{"compound": "zinc-blende GaAs", "space_group": "F-43m", "system": "Si on As's site next to a vacancy of As, charge +1, spin 1/2, about Cs symmetry, nucleus: Si with 4 Ga at 2.35 to 2.42 Å, part of the defect, 6.15 Å from the atom with the most spin", "method": "HSE06", "remark": "this charge is never the stable one; the isotropic part lacks core polarization", "isotropic ²⁹Si hyperfine coupling a [MHz]": 1.15, "axial ²⁹Si hyperfine coupling b (A∥ = a + 2b) [MHz]": -0.15}
{"compound": "bare (100)-oriented TiN surface", "system": "one impact of a neutral 25 eV H atom, incident along the normal, aimed at a point 0.1 Å from the highest Ti atom, on a line that passes 0.10 Å from Ti 0.2 Å below the top and 0.10 Å from N 2.2 Å below the top, slab at 0 K, depths below the host's highest atom, negative above it", "method": "r2SCAN molecular dynamics", "remark": "the pseudopotentials make the closest collision's repulsion too high; one trajectory, not a mean; leaves out the loss to the electrons, which may be larger", "distance from the projectile to its nearest atom (at 5.5 fs) [Å]": 1.82, "distance from the projectile to its nearest atom (at 6.4 fs) [Å]": 2.47}
{"compound": "amorphous In-Ga oxide (In:Ga = 1:5)", "system": "O atom (neighbours Ga at 1.89 Å (which has 5 O), Ga at 1.95 Å (6 O), Ga at 2.02 Å (5 O)), defect-free, quenched sample 8, 1 eV broadening, energy scale calibrated to ZnO's measured peak", "method": "LAK with a full core hole on r2SCAN geometries", "remark": "not checked against measurements; a learned potential made the glass", "peak cross-section of the O K-edge absorption (1st of 4 peaks) [Mb]": 1.04, "peak cross-section of the O K-edge absorption (2nd of 4 peaks) [Mb]": 0.75, "peak cross-section of the O K-edge absorption (3rd of 4 peaks) [Mb]": 0.64, "peak cross-section of the O K-edge absorption (4th of 4 peaks) [Mb]": 0.48}
{"compound": "amorphous In-Ga oxide (In:Ga = 1:2)", "system": "O atom (bonded to 3 Ga; 3.36 Å from the defect) at an O vacancy holding one H (charge +1; as H on metal; the missing O was bonded to 3 In and 1 Ga; nearest metals Ga at 1.9 Å, In at 2.1 Å, In at 2.3 Å, In at 2.7 Å and In at 3.6 Å)", "method": "r²SCAN", "remark": "such values missed their lab check; a learned potential made the glass", "quadrupole coupling C_Q of ¹⁷O [MHz]": 4.74, "field-gradient asymmetry η": 0.37}
{"compound": "β-Si3N4", "space_group": "P63/m", "system": "Rh on Si's site, charge +1, no free-carrier scattering, 1e20 defects/cm³, averaged over directions", "method": "PBEsol (partly with r2SCAN force constants) + T-matrix and Boltzmann transport", "remark": "the same calculation in r2SCAN missed its lab check on dopants that give free carriers; the defect's scattering is probably a little low; may not be converged in the phonon mesh; this method makes the pure crystal's conductivity far too high", "lattice thermal conductivity at 300 K (free paths limited by boundaries to 20 nm) [W/(m K)]": 15.2, "lattice thermal conductivity at 300 K (free paths limited by boundaries to 100 nm) [W/(m K)]": 25.1, "lattice thermal conductivity at 300 K (free paths limited by boundaries to 1000 nm) [W/(m K)]": 35.7}
{"compound": "clean InAs(001)(2×4)-β2", "system": "reaction Ga(C2H5)3(g) → Ga(C2H5)2* + C2H5* (dissociative adsorption) at the two atoms of one dimer (bare As and bare As), the dimer is a top one, 2.96 nm² cell", "method": "HSE06-D3(BJ)//r2SCAN+rVV10", "remark": "r2SCAN+rVV10 missed its lab check on barriers", "activation barrier (from the adsorbed state) [eV]": 1.22, "transition-state energy (relative to the separated reactants) [eV]": 0.02, "reverse barrier [eV]": 2.01, "overall barrier (largest rise from any state to a later one) [eV]": 1.22}
{"compound": "a Ge dangling bond (backed by two Si and one Ge) near the interface of SiO2 on relaxed Si0.25Ge0.75(001)", "system": "1.4 Å into the Si0.25Ge0.75 from interface 1, total charge 0, reaction: Ge• + HCl → Ge-Cl + H", "method": "r²SCAN", "remark": "one path at one site in one model; the released atom ends up bonded, not free; only H's modes are counted; not checked against measurements", "zero-point correction to the forward barrier (with hydrogen) [eV]": -0.138, "zero-point correction to the forward barrier (with deuterium) [eV]": -0.098, "zero-point correction to the reverse barrier (with hydrogen) [eV]": -0.115, "zero-point correction to the reverse barrier (with deuterium) [eV]": -0.081, "zero-point correction to the reaction energy (with hydrogen) [eV]": -0.023, "zero-point correction to the reaction energy (with deuterium) [eV]": -0.016}
{"compound": "RhAl (rhodium aluminide)", "space_group": "Pm3̄m", "system": "in tension along [100], other stresses relaxed", "method": "r²SCAN", "remark": "past the first instability in r2SCAN", "distance between the Rh-Rh neighbours that the load stretches most (at 42.5% tensile strain) [Å]": 4.241, "distance between the Rh-Rh neighbours that the load stretches most (at 45% tensile strain) [Å]": 4.316, "distance between the Rh-Rh neighbours that the load stretches most (at 47.5% tensile strain) [Å]": 4.390, "distance between the Rh-Rh neighbours that the load stretches most (at 50% tensile strain) [Å]": 4.465, "distance between the Rh-Rh neighbours that the load stretches most (at 52.5% tensile strain) [Å]": 4.539, "distance between the Rh-Rh neighbours that the load stretches most (at 55% tensile strain) [Å]": 4.614}
{"compound": "a-In–Ga–Zn–O with cation ratio In:Ga:Zn = 1:3:6", "system": "O atom (bonded to 1 Ga and 3 Zn; 3.52 Å from the defect) at interstitial H (charge -1; as a hydroxyl; nearest metals Zn at 2.5 Å, Ga at 2.5 Å, Zn at 2.5 Å, Ga at 2.7 Å and Zn at 3.0 Å)", "method": "r²SCAN", "remark": "not checked against measurements; a learned potential made the glass; metals trap two of the electrons, and in HSE06 such forms are almost never as stable as charge +1; includes a lasting rearrangement of the glass; without the cell's charged background, about 0.2 eV higher per unit of positive charge; with the core hole its sign may differ", "initial-state O 1s binding-energy shift (relative to its element's mean in the defect-free film) [eV]": -0.35, "initial-state O 1s binding-energy shift (relative to the same atom without the defect) [eV]": -0.35}
{"compound": "H₂O adsorbed on the (111) surface of iridium precovered with 1.9 hfac per nm²", "system": "1.61 nm² cell, hfac: hexafluoroacetylacetonate", "method": "rev-vdW-DF2", "remark": "the layer rearranges into a higher form than its reference, and a lower one may exist", "net Bader charge on the adsorbate [e]": 0.16, "work function change on adsorption [eV]": -0.08, "highest harmonic wavenumber of the adsorbate [cm-1]": 3447}
{"compound": "Sb substituting for Si at the coincidence interface of Si-terminated CoSi2(111) with bcc Ta(110)", "system": "substituting on the most open Si site, one solute atom per 1.22 nm², matched at 5:8 surface cells, rotated by 24.7°, Ta strained by 0.5% and -1.5%", "method": "r²SCAN", "remark": "not checked against measurements; an idealized interface, with no sites tried inside the Ta", "segregation energy from a substitutional site in bulk CoSi2 (negative if bound) [eV]": 0.12}
{"compound": "α-cristobalite SiO2(101) with 4.9 single silanols per nm²", "system": "reaction O-Ta(NMe2)4* → O-Ta(NMe2)2(NMeCH2)* + HNMe2 (hydrogen transfer between ligands; following O-H* + Ta(NMe2)5 → O-Ta(NMe2)4* + HNMe2; the grafted Ta is bonded to one O of the surface), 1.63 nm² cell", "method": "HSE06-D3(BJ)//r2SCAN+rVV10 with a ωB97M-V cluster correction", "remark": "not checked against measurements; a lower path may exist", "activation barrier [eV]": 1.64, "reverse barrier (from the adsorbed products) [eV]": 0.96}
{"compound": "amorphous indium zinc oxide with an atomic In:Zn ratio of 2:1", "system": "O atom (bonded to 3 In and 1 Zn at 1.98 to 2.19 Å), defect-free, quenched sample 6", "method": "r²SCAN", "remark": "such values missed their lab check; a learned potential made the glass", "quadrupole coupling C_Q of ¹⁷O [MHz]": 3.59, "field-gradient asymmetry η": 0.55}
{"compound": "B replacing the dangling-bond Si (backed by two Si and one O) near HfSiO₄ on Si(001)", "system": "0.6 Å into the Si from interface 2, the lower (001) face of Si against HfSiO4", "method": "HISS", "remark": "one site in one model; shallow levels aren't counted", "stable charge across the gap of Si [e]": 0.00}
{"compound": "H₂ on aminated monoclinic-phase HfO₂(001), 3.8 μ₂-NH₂ and 3.8 μ₂-OH per nm²", "system": "coverage 0.95 per nm², intact", "method": "RPBE-D3//r2SCAN+rVV10", "remark": "not checked against measurements; the surface is metastable, as it has a lower form", "adsorption energy (negative if bound) [eV]": -0.13}
{"compound": "H-covered 4H-SiC(0001)", "system": "reaction SiH4(g) + H* → SiH3* + H2(g) (exchange with a surface group; the molecule's Si atom gives one of its own H atoms to the leaving group, and takes the surface's) at a surface Si atom, 0.98 nm² cell", "method": "r2SCAN+rVV10", "remark": "not checked against measurements", "activation barrier (from the adsorbed state) [eV]": 2.37, "transition-state energy (relative to the separated reactants) [eV]": 2.24, "overall barrier (largest rise from any state to a later one, desorption included) [eV]": 2.37}